free-standing (100) slab of polar orthorhombic (Pca21) HfO₂ with 6 cation layers, polar axis c, bare
functional: HSE06 on r2SCAN+rVV10 geometries
remark: not checked against measurements
surface energy per unit area (mean of both faces): 1.52 J/m^2
energy difference E − Em (m: bulk monoclinic P21/c phase): 473.2 meV per cation
energy of the uncleaved crystal above the bulk monoclinic phase (space group P21/c): 72.4 meV per cation
absolute vacuum-level difference between the two surfaces: 0.00 eV

rhodium silicide Rh₂Si in Pnma, (100) face, outer planes as cut: Rh/Rh/Si/Si at depths of 0.0/0.7/1.1/1.4 Å, axes: 5.5 × 3.9 × 7.4 Å
functional: optB88-vdW//rev-vdW-DF2
remark: not checked against measurements
surface energy per unit area: 2.29 J/m^2